Computed values

We ran DFT (r2SCAN) on the (110) facet of LBO (LiB₃O₅) (remark: with the H2O split) and found that its energy change upon H₂O adsorption on a metal or metalloid ion is -1.68 eV and its ΔΔE_ads(H₂O − NH₃) at a metal/metalloid ion site is -0.10 eV.